Calculated properties

* hydroxylated monoclinic ZrO2(-111), with 4.5 bridging OH per nm², N atom (in C16H41HfN4; bonded to 2 C and Hf; N-C 1.45 to 1.46 Å, N-Hf 2.06 Å; one of 2 alike) of reacted Hf(NEt2)4 (turned into C16H41HfN4 (with H from the slab, on O)), coverage 0.56 per nm²: r²SCAN+rVV10 (remark: other products may be lower) height z (z = 0 at the top heavy atom of the adsorbate-free surface) 2.8 Å